Within HSE06, CuLiLa2Si2 [P-6m2] is found to have an average volume per atom of 22 A^3/atom. ZnHg2BeTe4 [Pmm2] was studied in r2SCAN0, where its average volume per atom equals 30 A^3/atom. Within HISS, NiCuSn2 [P-3m1] is found to have an average volume per atom of 18 A^3/atom. Within PBEsol, PdV2SrS8 [P-3] is found to have an average volume per atom of 21 A^3/atom. ordered Rb2Se0.5Te0.5 [R-3m] (under biaxial strain of -1.2% in the (11-20) plane) was studied in HSE06, where its average volume per atom equals 47 A^3/atom. Within PBEsol, Al8CdCaO14 [C2] (+0.75% [010] uniaxial strain) is found to have an average volume per atom of 12 A^3/atom. NiPdGeSi [Pmc21] was studied in r2SCAN+rVV10, where its average volume per atom equals 14 A^3/atom. HfSr2S4 [I4/mmm] was studied in r²SCAN, where its average volume per atom equals 26 A^3/atom.